DFT results

(001) surface of Pca2_1 HfO₂, polar axis c, with water at a chemical potential of -1.5 eV from a free molecule's energy at 0 K, lowest termination found, mean of both sides, with H⁺ taken off on the polarization's positive face and H⁺ added on its negative one by r2SCAN+rVV10 (remark: this method missed its lab check) → surface energy 1.66 J/m²
(011) surface of antipolar orthorhombic (Pbca) ZrO2, long axis a, with water at a chemical potential of -1.5 eV from a free molecule's energy at 0 K, lowest termination found by r2SCAN+rVV10 (remark: this method missed its lab check) → surface energy 1.65 J/m²
the (001) surface of tetragonal (P42/nmc) Hf0.5Zr0.5O2, indexed on the primitive cell, with water at a chemical potential of -1.0 eV from a free molecule's energy at 0 K, lowest termination found by r2SCAN+rVV10 (remark: this method missed its lab check) → surface energy 1.14 J/m²